Calculated properties

According to DFT-r2SCAN, cubic ZnSc26N27 in Fm-3m has a net spin moment of 0.0 μB per atom.
According to phonons at Γ and the response to a field (r²SCAN), monoclinic BaBiO3 in C2/m (temperature: 900, bands: hse06, carriers: holes, doping: 19) has a relative permittivity εr (static, AMSET input) of 34.7 and an effective polar optical phonon energy of 43 meV.
According to DFT-r2SCAN, orthorhombic LiBiO2 in Iba2 has a modulus of rigidity of 11 GPa and a Young modulus of 29 GPa.
At the DFT-r2SCAN level, Pb4Sb2Te in R-3m shows a spectral bandwidth of optical hyperbolicity of 0.00 eV, a CIELAB chroma of 1, a lightness in CIE L*a*b* colour space of 91, an a* value of -1, a color coordinate b* of -1 and an integrated solar absorptance A_sol of an optically flat surface of 28 %.
At the DFT-r2SCAN level, Ca4Nd2Pb2CO in P4/mmm shows a formation energy of -1.1 eV atom⁻¹.
According to HSE06 with independent particles, rock-salt MgS (wavelength: 193) has a HSE06 absorption coefficient at 193 nm of 76.11 per μm, an electronic dielectric constant ε∞ (HSE06, IPA) of 4.92 and an Abbe number from the HSE06 band structure of 26.3. When MgS (Fm-3m) is measured, the electronic permittivity is 5.11 (rock-salt).
At the DFT-r2SCAN level, orthorhombic Si2C5 in Pna21 shows a static dielectric constant ε0 of 9.
At the DFT-HSE06 level, trigonal YAgSnSe3 in P3m1 shows a calculated energy band gap of 1.5 eV.
At the phonons alone in r²SCAN, at 300 K level, cubic LiNiGaAl in F-43m (spin-orbit: if heavy) shows a ρph(300 K) of 5.84 μΩ·cm and a r2SCAN electron mean free path at 300 K, including any spin-orbit correction of 17.9 nm.
According to DFT-r2SCAN, tetragonal RbHgCd2Te3 in P42/mnm has a bulk modulus B of 27 GPa.
According to DFT-r2SCAN, monoclinic AgHgGaTe3 in Cm has a formation energy of -0.3 eV atom⁻¹.
At the DFT-r2SCAN level, rhombohedral Zr5ReOs4 in R-3m shows a formation energy of -0.6 eV atom⁻¹.
At the r²SCAN+U level, rhombohedral HgNiO3 in R-3 shows a V/N of 11 Å³ per atom.
At the r²SCAN+rVV10 level, TiO(SeO3) in Pc shows a bulk modulus B of 52 GPa.
According to DFT-r2SCAN, the (1 0 0) facet of tetragonal TiSnO3 in I4/m has a γ_surf of 0.3 J/m2.
At the r²SCAN+rVV10 level, the (0 0 1) facet of triclinic ordered PbAs0.25P0.75 in P-1 shows a γ_surf of 0.2 J/m2.